{"compound": "H₂O₂-adsorbed α-cristobalite SiO₂ (101) surface, 4.9 single silanol groups/nm²", "system": "coverage 0.61 per nm², intact", "method": "RPBE-D3//r²SCAN+rVV10", "remark": "the same calculation in r2SCAN+rVV10 missed its lab check", "adsorption energy (negative if bound) [eV]": -0.57}
{"compound": "Al(NMe2)3 adsorbed on bare anatase TiO2(101)", "system": "coverage 0.86 per nm², intact", "method": "RPBE-D3//r²SCAN+rVV10", "remark": "not checked against measurements; the gap nearly closes, so it's sensitive to the cell and method; counts from the monomer, though the vapour can be largely dimers; at best metastable, as a reacted form is lower in r2SCAN+rVV10", "adsorption energy (negative if bound) [eV]": -2.62}
{"compound": "Si₂Cl₆ at the CH₃-terminated Si(111) surface, one CH₃ per topmost Si", "system": "coverage 0.87 per nm², intact", "method": "ωB97M-V//r²SCAN+rVV10", "remark": "not checked against measurements", "adsorption energy (negative if bound) [eV]": -0.47}
{"compound": "Zr(NMe2)4 adsorbed on chlorinated monoclinic HfO2(-111), with 2.3 terminal Cl and 6.9 bridging Cl per nm²", "system": "coverage 0.76 per nm², intact", "method": "RPBE-D3//r²SCAN+rVV10", "remark": "not checked against measurements", "adsorption energy (negative if bound) [eV]": -0.77}
{"compound": "Ru(chd)(CO)3 adsorbed on Ru(0001) precovered with 7.5 O per nm²", "system": "1.59 nm² cell, chd: 1,3-cyclohexadiene", "method": "RPBE//rev-vdW-DF2", "remark": "the same calculation in rev-vdW-DF2 missed its lab check on clean surfaces", "adsorption energy E_ads (negative = bound) [eV]": -0.05, "adsorption energy difference from the bare surface (positive if weaker) [eV]": 1.14}
{"compound": "TaCl₅ on the bare InP(110) surface", "system": "coverage 0.68 per nm², intact", "method": "rev-vdW-DF2//r²SCAN+rVV10", "remark": "the same calculation in r2SCAN+rVV10 missed its lab check", "adsorption energy (negative if bound) [eV]": -1.56}
{"compound": "SiH2(NEt2)2 adsorbed on hydroxylated α-Al2O3(0001), with 15.3 bridging OH per nm²", "system": "coverage 0.73 per nm², intact", "method": "r²SCAN+rVV10", "remark": "not checked against measurements", "adsorption energy (negative if bound) [eV]": -0.84}
{"compound": "TiCpCl3 adsorbed on Al-terminated γ-TiAl(110)", "method": "optB88-vdW//rev-vdW-DF2", "remark": "the same calculation in rev-vdW-DF2 missed its lab check", "adsorption energy E_ads (negative = bound) [eV]": -1.08, "reaction energy to form it from solid titanium and gaseous CH₄, HCl and H₂ [eV]": -0.18}
{"compound": "CO₂ on tetragonal MoSi₂(112) with Si termination", "method": "rev-vdW-DF2", "remark": "this method missed its lab check", "adsorption energy E_ads (negative = bound) [eV]": -0.85, "ΔEf (vs. H₂O(g), CH₄(g), H₂(g)) [eV]": 1.13}
{"compound": "CHF3 adsorbed on β-Si3N4(0001) with 6.0 NH2 and 6.0 NH per nm²", "system": "coverage 0.67 per nm², intact", "method": "ωB97M-V//r²SCAN+rVV10", "remark": "not checked against measurements", "adsorption energy (negative if bound) [eV]": -0.48}
{"compound": "CH₃NCH₂(ads) on Al₃Ta(110) with Al termination", "method": "optB88-vdW//rev-vdW-DF2", "remark": "the same calculation in rev-vdW-DF2 missed its lab check", "adsorption energy E_ads (negative = bound) [eV]": -1.60, "ΔEf (vs. CH₄(g), NH₃(g), H₂(g)) [eV]": 1.45}
{"compound": "benzene adsorbed on bare θ-TaN(0001), ending in Ta", "system": "coverage 1.12 per nm², intact", "method": "r²SCAN+rVV10", "remark": "this method missed its lab check; the surface is metastable, as it has a lower form", "adsorption energy (negative if bound) [eV]": -3.97}
{"compound": "Si₂Cl₆(ads) on NiSi(111) with Ni/Si termination", "method": "rev-vdW-DF2", "remark": "this method missed its lab check", "adsorption energy E_ads (negative = bound) [eV]": -0.54, "ΔEf (vs. HCl(g), SiH₄(g), H₂(g)) [eV]": -5.29}
{"compound": "Hf(NMe2)4 adsorbed on Ge(100)-(2×1), with one OH and one H on each dimer, and every OH on the same side of the row", "system": "coverage 0.78 per nm², intact", "method": "RPBE-D3//r²SCAN+rVV10", "remark": "not checked against measurements; at best metastable, as a reacted form is lower in r2SCAN+rVV10", "adsorption energy (negative if bound) [eV]": -1.08}
{"compound": "SiH2(NEt2)2 adsorbed on hydroxylated bixbyite Y2O3(111), with 3.1 bridging OH per nm²", "system": "coverage 0.52 per nm², intact", "method": "RPBE-D3//r²SCAN+rVV10", "remark": "not checked against measurements", "adsorption energy (negative if bound) [eV]": -1.64}
{"compound": "H₂S on the bare tungsten (110) surface", "system": "coverage 0.88 per nm², intact", "method": "vdW-DF2", "remark": "the same calculation in r2SCAN+rVV10 missed its lab check; at best metastable, as a reacted form is lower in r2SCAN+rVV10", "adsorption energy (negative if bound) [eV]": -0.55}